DFT results

Compound; Symmetry; System; Functional; Remark; Result
InGaZnO4 (amorphous); -; O atom (bonded to 2 In and 1 Zn at 1.88 to 2.10 Å), undefected host, quenched structure no. 3; HSE06 on r2SCAN geometries; "such values missed their lab check; a learned potential made the glass"; ¹⁷O quadrupolar coupling constant C_Q 5.27 MHz
β-Ga2O3; C2/m; Fe on Ga's site, charge +1, spin 2, on the Ga site with 6 O at a mean 2.00 Å, about C1 symmetry, nucleus: Ga with 6 O at 1.92 to 2.15 Å, 3.11 Å from the atom with the most spin; DD-PBE0 on HSE06 geometries; "the ground state is unsure; the isotropic part lacks core polarization"; "isotropic hf interaction constant a of ⁶⁹Ga 5.99 MHz; anisotropic part (A∥ − a_iso)/2 of the ⁶⁹Ga hyperfine interaction 0.82 MHz"
α-quartz SiO2; -; substitutional C on the Si site neighboring an interstitial Cu atom, charge +2, spin 1/2, about C1 symmetry, nucleus: O with 2 Si at 1.65 to 1.68 Å and 1 Cu at 2.14 Å, 2.14 Å from the atom with the most spin; r2SCAN on HSE06 geometries; in a test radical the isotropic part was over 25% off the all-electron value; "¹⁷O isotropic hyperfine coupling constant -47.5 MHz; b(¹⁷O) in A∥ = a + 2b -14.9 MHz"
otherwise H-terminated Si(110); -; reaction PH3(g) → PH2* + H* (dissociative adsorption) at two bonded surface atoms (bare Ge and bare Ge), periodic surface cell, 1.25 nm²; HSE06-D3(BJ)//r2SCAN+rVV10 with a CCSD(T) cluster correction; not checked against measurements; "reactant adsorption energy (negative if bound) -0.91 eV; product energy referenced to the separated reactants -1.82 eV"
w-AlN:In with In at 25% of cation sites; -; zero stress, one Al36In12N48 SQS supercell, best unconstrained minimum-energy path found for switching 48 f.u.; LDA; not checked against measurements; polarization switching barrier 98.5 meV per formula unit
rutile-phase TiO2; -; (001) epitaxial film at a biaxial misfit strain of -3%, P42/mnm phase; DD-PBE0 on r2SCAN+rVV10 geometries; not checked against measurements; computed band gap 3.05 eV
ZrNiP2; P4/nmm; geometry optimized at the r²SCAN level; LAK; -; "(ρ₀λ)_a, constant mean free path 15.3 ×10⁻¹⁶ Ω m²; (ρ₀λ)_c, constant mean free path 57.9 ×10⁻¹⁶ Ω m²; ρλ (constant λ, from direction-averaged σ) 20.3 ×10⁻¹⁶ Ω m²"
amorphous Al2O3 with 7.2 OH per nm²; -; "reaction O-[C3H9Si]* + AlMe3 → O-AlMe2* + [C3H9Si]Me (AlMe3 = trimethylaluminium) at a full inhibitor layer of (dimethylamino)trimethylsilane (bound by SiMe3(NMe2) + H* → SiC3H9* + C2H7N; 2.7 per nm²), less one molecule per cell,, 1.11 nm² cell, gas at 10 Pa"; transition-state theory on optB88-vdW//r2SCAN+rVV10; "not checked against measurements; from a constrained structure, not a true saddle; one patch of a glass that a learned potential made; the slab has a lower form; with estimated vibrations"; common logarithm of the forward reaction rate coefficient (per second, from the adsorbed state) at 250 °C -7.4